First-principles data

Within HSE06@PBE, a (0001)-oriented surface of CaMg2Sb2 in P-3m1, trigonal (d_slab = 15.2 Å) is found to have a calculated band gap of 1.89 eV.